With ωB97M(2)//PBE0-D3(BJ), we obtain for the gas-phase reaction B(NiPr2)3 → B(NHiPr)(NiPr2)2 + propene (remark: not checked against measurements) a one-step enthalpy of the transition state relative to the reactants at 298 K of 289.7 kJ/mol.
With ωB97M(2)//PBE0-D3(BJ), we obtain for the gas-phase reaction Se(OMe)2 → SeH(OMe) + HCHO (remark: not checked against measurements) a one-step enthalpy of the transition state relative to the reactants at 298 K of 199.7 kJ/mol.
Calculations on the gas-phase reaction ZrCl3(NEt2) → ZrCl3(NHEt) + C2H4 with PBE0-D3(BJ) (remark: not checked against measurements) yield a one-step enthalpy of the transition state relative to the reactants at 298 K of 300.5 kJ/mol and a one-step activation entropy at 298 K and 1 bar of 5 J/(mol K).
Calculations on the gas-phase reaction SiF(CH3)3 → Si(CH2)(CH3)2 + HF with ωB97M(2)//PBE0-D3(BJ) (remark: the same calculation in ωB97M-V missed its lab check on main-group barriers; the saddle lies below the separated products) yield an Eyring activation enthalpy at 298 K (single step) of 341.3 kJ/mol.
With r²SCAN-D4//ωB97X-D3(BJ), we obtain for the gas-phase reaction C6H5NH2 + cyclo[OSiH2OSiH2OSiH2OSiH2] → C6H5NHSiH2OSiH2OSiH2OSiH2OH (second reactant: a molecular model of a siloxane ring of four Si; surface modeled: silica) (remark: not checked against measurements) an enthalpy of activation at 298 K (singlet pathway, from separated reactants) of 119.4 kJ/mol.
Calculations on the gas-phase reaction SiHMe3 → SiMe2 + CH4 with ωB97M(2)//PBE0-D3(BJ) (remark: the same calculation in ωB97M-V missed its lab check) yield a one-step enthalpy of the transition state relative to the reactants at 298 K of 322.5 kJ/mol.
With PBE0-D3(BJ), we obtain for the gas-phase reaction SiMe2Cl2 + NH3 → SiMe2Cl(NH2) + HCl (remark: not checked against measurements; the saddle lies below the separated products; the barrier from the reactants' complex may be much higher) a one-step enthalpic barrier at 298 K, measured from the isolated reactants of 35.2 kJ/mol and an entropic term ΔS‡ of the one-step barrier at 298 K and 1 bar, measured from separated reactants of -147 J/(mol K).
Calculations on the gas-phase reaction Se(NEtMe)2 → SeH(NEtMe) + MeN=CHMe with r²SCAN-D4//PBE0-D3(BJ) (remark: not checked against measurements) yield a one-step enthalpy of the transition state relative to the reactants at 298 K of 145.8 kJ/mol.
Calculations on the gas-phase reaction MoO2Cl2 + C6H5OH → MoO(OC6H5)(OH)Cl2 (second reactant: a molecular model of a phenolic hydroxyl; surface modeled: an oxidised carbon mask, or a resist) with PBE0-D3(BJ)//ωB97X-D3(BJ) (remark: not checked against measurements) yield an enthalpy of activation at 298 K (singlet pathway, from separated reactants) of 61.8 kJ/mol.
With ωB97M(2)//PBE0-D3(BJ), we obtain for the gas-phase reaction MoCpEt(CO)3 → MoCpH(CO)3 + C2H4 (remark: not checked against measurements) a one-step enthalpy of the transition state relative to the reactants at 298 K of 205.7 kJ/mol.
Calculations on the gas-phase silylation Si(CH3)3(N(CH3)2) + Si2H6 → CH3N(CH3)Si(CH3)2SiH3 + SiH3CH3 with r²SCAN-D4//ωB97X-D3(BJ) (remark: not checked against measurements) yield an enthalpy of activation at 298 K (singlet pathway, from separated reactants) of 321.7 kJ/mol.
With PBE0-D3(BJ)//ωB97X-D3(BJ), we obtain for the gas-phase reaction Si(CH3)3(NHSi(CH3)3) + Si(OH)(NH2)3 → Si(CH3)3(OSi(NH2)3) + Si(CH3)3(NH2) (second reactant: a molecular model of a silanol on nitride; surface modeled: silicon nitride) (remark: not checked against measurements) an enthalpy of activation at 298 K (singlet pathway, from separated reactants) of 79.9 kJ/mol.